[DFT-r2SCAN] PdTaTi2 (P4/mmm): average volume per atom = 16.4 Å³/atom
[DFT-r2SCAN] ordered Hf2.5Ti0.5In (I4/mmm): average volume per atom = 21.5 Å³/atom
[DFT-r2SCAN] LaScPd3 (P21/c): average volume per atom = 20.0 Å³/atom
[r²SCAN+rVV10] C16H13Cl2FN2OS (P-1): average volume per atom = 10.7 Å³/atom
[DFT-r2SCAN] Ca2Pd3Ga4 (Cmce): average volume per atom = 18.3 Å³/atom
[DFT-r2SCAN] BiNaS2 (R-3m): average volume per atom = 23.9 Å³/atom
[DFT-r2SCAN] TiWP2 (Imm2): average volume per atom = 14.7 Å³/atom
[DFT-r2SCAN] MgRu4Ta3 (I4/mmm): average volume per atom = 15.3 Å³/atom
[DFT-r2SCAN] La5Sc (R32): average volume per atom = 35.4 Å³/atom
[r²SCAN+rVV10] Fr2LiS4V (Fddd): average volume per atom = 31.3 Å³/atom
[r²SCAN+rVV10] FrRb2Au3Sb2 (R-3m): average volume per atom = 33.5 Å³/atom
[DFT-r2SCAN] Ca2O6RuYb (P2_1/c): average volume per atom = 12.5 Å³/atom